| Formula | Case | Theory | Remark | Adsorption energy before reaction (negative if bound) [eV] |
|---|---|---|---|---|
| Ge(111) with a monolayer of H (one on each outermost Ge atom) | etch step (*Ge)GeF3 + H2O(g) → *GeH + GeF3(OH)(g) (H2O breaking the last Ge-Ge back bond; once the site has reacted with 2 HF), 1.25 nm² slab model | HSE06-D3(BJ)//r2SCAN+rVV10 with a ωB97M-V cluster correction | not checked against measurements | -0.30 |